## RaHg4 [#139]
DFT-r2SCAN results
bandwidth of hyperbolic dispersion: 0.00 eV
absorptive part ε2 of the interband dielectric function averaged from 800 to 2500 nm: 26

## SrMn4Sb12 [Im-3]
DFT-r2SCAN results
3d orbital population per Mn atom (occupied states): 5.6
band center ε_3d − EF of occupied Mn states: -3.33 eV
5s orbital population per Sb atom (occupied states): 1.8
band center ε_5s − EF of occupied Sb states: -9.54 eV
5p orbital population per Sb atom (occupied states): 3.5
band center ε_5p − EF of occupied Sb states: -3.16 eV

## RbTlMo2O8 [#164]
r2SCAN+SOC results
magnitude of the valence-band spin splitting: 0.00 meV
valence-band spin-splitting strength αv: 0.00 eV Å
conduction-electron spin splitting: 0.00 meV
CB spin-splitting coefficient α: 0.00 eV Å

## CuZn4 [#87]
DFT-r2SCAN results
Zn–Zn nearest-neighbor distance: 2.64 Å
shortest Cu–Zn bond length: 2.65 Å

## LiInAl2Cl8 [#164]
r2SCAN+rVV10 results
E_form: -1.73 eV per atom

## Zr5Al [#65]
DFT-r2SCAN results
calculated E_gap: 0.00 eV

## Y3Cu2Sn4 [#12]
DFT-r2SCAN results
Drude plasma energy ħΩ_p: 3.05 eV
root-mean-square Fermi velocity: 5.49 ×10⁵ m/s
figure of merit ρ0λ: 30.4 ×10⁻¹⁶ Ω m²
lowest plasma frequency ωp: 2.50 eV
maximum plasma energy ħω_p: 3.38 eV
product of resistivity and electron mean free path along the most favourable axis: 25.8 ×10⁻¹⁶ Ω m²

## La4PdPtI2 [#10]
r2SCAN+rVV10 results
5d orbital population per La atom (occupied states): 2.1
band center ε_5d − EF of occupied La states: -2.45 eV
4f orbital population per La atom (occupied states): 0.2
band center ε_4f − EF of occupied La states: -2.57 eV
4d orbital population per Pd atom (occupied states): 9.1
band center ε_4d − EF of occupied Pd states: -3.96 eV

## Y2Ir5GeB2 [P4/mbm]
DFT-r2SCAN results
calculated band-gap energy (incl. SOC): 0.00 eV

## RbK2SnSb3 [#8]
r2SCAN+rVV10 results
4p orbital population per Rb atom (occupied states): 6.0
band center ε_4p − EF of occupied Rb states: -12.46 eV
3p orbital population per K atom (occupied states): 6.0
band center ε_3p − EF of occupied K states: -15.46 eV
5s orbital population per Sn atom (occupied states): 1.6
band center ε_5s − EF of occupied Sn states: -7.16 eV

## TiPt2Zn [#59]
DFT-r2SCAN results
g(EF): 0.35 per eV per atom

## Hf3Zr4Ti [#25]
DFT-r2SCAN results
orbital-resolved DOS at EF for Hf 5d (eV⁻¹ per Hf atom): 0.87
orbital-resolved DOS at EF for Zr 4d (eV⁻¹ per Zr atom): 0.95
orbital-resolved DOS at EF for Ti 3d (eV⁻¹ per Ti atom): 1.16

## Tm2Cr2C3 [#12]
DFT-r2SCAN results
maximum ρλ over the transport axes: 56.4 ×10⁻¹⁶ Ω m²

## Au4SnSb3 [Pm-3m]
DFT-r2SCAN results
EFG tensor eigenvalue Vzz for Sn: 0.00 ×10²¹ V/m²

## Ba3Mg3In8 [#71]
DFT-r2SCAN results
volume per atom: 29.3 Å3/atom

## SrNi2Ir [#59]
DFT-r2SCAN results
density of states at the Fermi energy including spin-orbit interaction: 0.64 per eV per atom

## CaMnPtGe2 [#119]
DFT-r2SCAN results
average atomic basin volume of calcium from Bader analysis: 13.5 Å³
average atomic basin volume of manganese from Bader analysis: 13.1 Å³
average atomic basin volume of platinum from Bader analysis: 24.2 Å³
average atomic basin volume of germanium from Bader analysis: 20.6 Å³

## SrPt2SnSb [#11]
DFT-r2SCAN results
absorption cross section per unit volume of a small sphere in water from 400 to 700 nm: 27 μm²/μm³
absorption cross section per unit volume of a small sphere in water from 700 to 1350 nm: 6.4 μm²/μm³

## Ba2SrSnN [#123]
r2SCAN+rVV10 results
remark: metallic, and in good metals electrons carry most of the heat
K/μ: 1.69
speed of longitudinal sound waves: 3.74 km/s
sound velocity vT (shear mode): 2.15 km/s
average speed of sound: 2.39 km/s
Debye temperature: 225 K
theoretical minimum κL: 0.45 W m⁻¹ K⁻¹

## V2WFe [Pmma]
DFT-r2SCAN results
absorption cross section per unit volume of a small sphere in water from 400 to 700 nm: 11 μm²/μm³
absorption cross section per unit volume of a small sphere in water from 700 to 1350 nm: 3.6 μm²/μm³

## Ni2FeV3(PO4)6 [P1]
r2SCAN+U results
n-type DOS effective mass: 17 m₀
conduction band effective density of states Nc at 300 K: 1.7e+21 per cm³
ΔE to next CB (same spin): 0.01 eV
density of states effective mass of holes: 14 m₀
Nv at 300 K: 1.4e+21 per cm³
splitting between the top valence band and the next same-spin band: 0.21 eV

## TmAgSn [#186]
DFT-r2SCAN results
g(EF): 0.13 per eV per atom

## C2H4N6O [#34]
r2SCAN+SOC results
magnitude of the valence-band spin splitting: 0.00 meV
conduction-electron spin splitting: 0.00 meV

## C4H6BF4LiO2 [#19]
r2SCAN+rVV10 results
elastic stiffness constant C11: 27.0 GPa
elastic stiffness constant C12: 4.0 GPa
elastic stiffness constant C13: 7.2 GPa
elastic stiffness constant C22: 17.6 GPa
elastic stiffness constant C23: 6.5 GPa
elastic stiffness constant C33: 22.9 GPa

## TlCuInF6 [#74]
DFT-r2SCAN results
volume per atom: 17.1 Å3/atom

## US2Cl2 [#12]
DFT-HSE06 results
calculated Eg^dir: 2.67 eV

## Ca2Ir3Ga [#166]
DFT-r2SCAN results
orbital-resolved DOS at EF for Ca 3d (eV⁻¹ per Ca atom): 0.14
orbital-resolved DOS at EF for Ir 5d (eV⁻¹ per Ir atom): 0.99
orbital-resolved DOS at EF for Ga 4s (eV⁻¹ per Ga atom): 0.065
orbital-resolved DOS at EF for Ga 4p (eV⁻¹ per Ga atom): 0.28

## Pd2TiIn [P63/mmc]
DFT-r2SCAN results
wavelength of the reflectance dip: 490 nm
reflectivity at the bottom of the spectral dip: 46 %

## YIrCuGe2 [#119]
DFT-r2SCAN results
elastic stiffness constant C11: 190 GPa
elastic stiffness constant C12: 76.3 GPa
elastic stiffness constant C13: 116 GPa
elastic stiffness constant C33: 210 GPa
elastic stiffness constant C44: 53.0 GPa
elastic stiffness constant C66: 17.0 GPa

## LaAu2(SO4)4 [#12]
DFT-r2SCAN results
electron mass parallel to the b-axis: 4.8 m₀
conduction-band effective mass at 8° from the c axis: 13 m₀

## Au2Ga2Al [#194]
DFT-r2SCAN results
volume per atom: 18.5 Å3/atom

## Zr3Co8Zn [R3m]
DFT-r2SCAN results
average atomic basin volume of zirconium from Bader analysis: 13.4 Å³
average atomic basin volume of cobalt from Bader analysis: 13.4 Å³
average atomic basin volume of zinc from Bader analysis: 13.7 Å³